Computed values

r2SCAN run on Zn8Mo (I4/mmm) (remark: without LO-TO splitting) finished: highest-frequency Γ mode without LO–TO splitting = 202 cm^-1
AM05 run on SnInLi6 (P-6m2) finished: theoretical band gap = 0.0 eV
HSE06 run on SnAg2MgSe4 (I-4) finished: theoretical lowest direct bandgap = 1.194 eV
PBEsol run on ZnLi3 (P6_3/mmc) finished: phonon-limited in-plane resistivity ρab at room temperature = 18.58 μΩ-cm, c-axis resistivity due to electron-phonon scattering at room temperature = 14.67 μΩ-cm, total EPC strength λ = 0.514, electron MFP at room temperature = 6.970 nm
PET-MAD-S 1.6 (machine-learned potential) run on GaAlN2 (P2/m) finished: atomic volume = 9 Å3/atom
SevenNet-l3i5 (machine-learned potential) run on LaAu4ZnIn (I-4m2) finished: GH = 14.68 GPa, E_VRH = 41.88 GPa, stiffness matrix element C11 = 117.5 GPa, stiffness matrix element C12 = 87.84 GPa, stiffness matrix element C13 = 75.87 GPa, stiffness matrix element C33 = 145.6 GPa
LDA run on NaBaAgSnTe2S2 (C2) (remark: doubtful: it includes the strain energy of another functional's geometry) finished: formation energy referenced to the I-4 phases of NaBaAgSnS4 and NaBaAgSnTe4 = 22.12 meV/atom
r2SCAN+SOC run on LaAuZnSb2 (P3m1) finished: ΔEf = -0.7 eV/atom
GAM run on BaInPdCd (R3m) finished: near-Fermi-level density of states (DOS, window half-width ≈ 0.2 eV) = 0.696 states/eV per atom, average electron speed at the Fermi level = 4.432 10⁵ m/s
PET-OMat-S (machine-learned potential) run on RbCs3N6Br2 (P4) finished: GH = 7.52 GPa, E_VRH = 19.19 GPa, stiffness matrix element C11 = 28.14 GPa, stiffness matrix element C12 = 17.14 GPa, stiffness matrix element C13 = 1.77 GPa, stiffness matrix element C33 = 32.30 GPa
MACE-MPA-0 (machine-learned potential) run on Na4KRbH6 (C2/m) finished: atomic volume = 18 Å3/atom
PBEsol run on ZrHfY (P3m1) (remark: doubtful) finished: electrical resistivity at 300 K = 80 μΩ-cm